formula  space group  case  method  result
monoclinic Na2MnGeO4  Pc  -  PBE+U  volume per atom 15 Å³/atom
orthorhombic Al3B5C  Amm2  -  PBE  calculated band gap Eg 0.0 eV
tetragonal CaZrO2I2  P4mm  P = 0.5 GPa  LDA  electron effective mass 0.69 m_e
Ti2CO  R-3m  -2% biaxial strain in the (11-20) plane  MACE-MPA-0 (machine-learned potential)  elastic strain energy 11.51 meV/atom; average in-plane stress (σxx + σyy)/2 (tensile > 0) -9.451 GPa